Simulation summary

[ωB97M-V/SMD//B3LYP-D4] the aqueous cleavage of the Ge-Ge bond of Ge(OH)-Ge at a corner of a ten-atom cage cut from germanium and capped with H, as on a (111) face (a cluster model of germanium) by HF2⁻, 3 further explicit waters, etchant at 1 mol/L, associative path (remark: this method missed its lab check): electronic energy of the fourth transition state (hydrogen transfer) relative to the isolated reactants = 78.4 kJ mol⁻¹, E_elec(PC) rel. to isolated reactants = -36.1 kJ mol⁻¹
[ωB97M-V/SMD//B3LYP-D4] aqueous reaction SiF3-NHSiH3 + HF2⁻ (Si–N scission, SiN_x cluster model), associative attack at 1 molar etchant, with 6 more water molecules included explicitly (remark: this method missed its lab check): electronic energy of the fourth transition state relative to the separated reactants (Si-F forms) = -47.9 kJ/mol, ΔE(INT4, adduct) vs. separated reactants = -118.3 kJ mol⁻¹, electronic energy of the fifth transition state relative to the separated reactants (Si-N breaks and H transfer) = -76.8 kJ/mol, E_elec(PC) rel. to isolated reactants = -108.3 kJ mol⁻¹